Computed values

| formula | space group | system | theory | mean density of states in a window of roughly ±0.2 eV centred on EF [states/eV per atom] |
|---|---|---|---|---|
| Co3Ta2Si4 (cobalt tantalum silicide) | P-3m1 | - | PBE | 0.440 |
| Ta3W2C5 (tantalum tungsten carbide) | I4/mmm | at 2 GPa | PBE | 0.344 |